Calculated properties

* BaHgTe2 (C2/m, monoclinic): r²SCAN+rVV10 enthalpy of formation -1.01 eV/atom